At the r2SCAN-D4//ωB97X-D3(BJ) level, gaseous CH2CHO (name: vinoxy radical) (remark: not checked against measurements) shows a vertical ionization energy of 10.04 eV, an adiabatic ionization energy (the cation is rearranged) of 9.28 eV, a vertical electron affinity of 1.52 eV and an anion vertical detachment energy of 1.80 eV.

According to r2SCAN-D4//ωB97X-D3(BJ), gaseous Fe(C4H6)(CO)3 (name: (butadiene)tricarbonyliron) (remark: not checked against measurements) has a vertical ionization energy of 8.25 eV and an adiabatic ionization energy of 7.80 eV.

At the CCSD(T)//ωB97X-D3(BJ) level, gaseous TiF2(NH3) (name: amminedifluorotitanium) (remark: not checked against measurements) shows a vertical ionization energy of 6.68 eV, an adiabatic ionization energy of 6.41 eV, a vertical electron affinity of 0.29 eV, an adiabatic electron affinity of 0.37 eV and an anion vertical detachment energy of 0.38 eV.

At the CCSD(T)//ωB97X-D3(BJ) level, gaseous ZrClBr2 (name: dibromochlorozirconium) shows a vertical ionization energy of 7.92 eV.

At the r2SCAN-D4//ωB97X-D3(BJ) level, gaseous Fe(C4H6)(CO)2 (name: (butadiene)dicarbonyliron) (remark: not checked against measurements; a ground state's spin is unsure) shows a vertical ionization energy of 7.84 eV, an adiabatic ionization energy of 6.97 eV, a vertical electron affinity of 1.44 eV and an adiabatic electron affinity of 1.98 eV.

According to r2SCAN-D4//ωB97X-D3(BJ), gaseous RuBr(CO)4 (name: bromotetracarbonylruthenium) (remark: not checked against measurements) has a vertical ionization energy of 7.90 eV, an adiabatic ionization energy of 7.70 eV, a vertical electron affinity of 2.25 eV, an adiabatic electron affinity of 2.91 eV and an anion vertical detachment energy of 3.74 eV.

At the B2GP-PLYP-D3(BJ)//ωB97X-D3(BJ) level, gaseous Ru(MeCp)(dmpd) (name: (2,4-dimethylpentadienyl)(methylcyclopentadienyl)ruthenium) (remark: not checked against measurements) shows a vertical ionization energy of 7.16 eV and an adiabatic ionization energy of 6.68 eV.

At the r2SCAN-D4//ωB97X-D3(BJ) level, gaseous Ni(MeCp)(allyl) (name: (allyl)(methylcyclopentadienyl)nickel) (remark: not checked against measurements; the double hybrid and the other functionals disagree) shows a vertical ionization energy of 6.69 eV and an anion vertical detachment energy of 0.84 eV.

At the PBE0-D3(BJ)//ωB97X-D3(BJ) level, gaseous B(NCO)3 (name: tris(isocyanato)borane) (remark: not checked against measurements; an electronic state is unsure) shows a vertical ionization energy of 11.08 eV.

At the B2GP-PLYP-D3(BJ)//ωB97X-D3(BJ) level, gaseous FeBr(CO)3 (name: bromotricarbonyliron) (remark: not checked against measurements; a ground state's spin is unsure) shows a vertical ionization energy of 9.07 eV, an adiabatic ionization energy of 8.38 eV and a vertical electron affinity of 0.88 eV.

According to ωB97M-V//ωB97X-D3(BJ), gaseous GeH(NH2) (name: amidohydridogermanium) (remark: not checked against measurements) has a vertical ionization energy of 9.08 eV, an adiabatic ionization energy of 8.71 eV, an adiabatic electron affinity of 0.10 eV and an anion vertical detachment energy of 0.35 eV.

At the r2SCAN-D4//ωB97X-D3(BJ) level, gaseous RhF3 (name: rhodium trifluoride) (remark: not checked against measurements) shows a vertical ionization energy of 11.15 eV and a vertical electron affinity of 2.60 eV.

At the ωB97M-V//ωB97X-D3(BJ) level, gaseous Mg(SH)2 (name: bis(sulfanyl)magnesium) (remark: not checked against measurements) shows a vertical ionization energy of 9.69 eV, an adiabatic ionization energy of 9.32 eV, a vertical electron affinity of 0.26 eV, an adiabatic electron affinity of 0.80 eV and an anion vertical detachment energy of 1.48 eV.

According to PBE0-D3(BJ)//ωB97X-D3(BJ), gaseous thiophene has a vertical ionization energy of 8.93 eV and an adiabatic ionization energy of 8.68 eV.

At the ωB97M-V//ωB97X-D3(BJ) level, gaseous GaFCl2 (name: dichlorofluorogallium) shows a vertical ionization energy of 12.34 eV.

According to r2SCAN-D4//ωB97X-D3(BJ), gaseous In(OEt) (name: ethoxoindium) (remark: not checked against measurements) has a vertical ionization energy of 8.38 eV, an adiabatic ionization energy of 8.14 eV, an adiabatic electron affinity of 0.32 eV and an anion vertical detachment energy of 0.38 eV.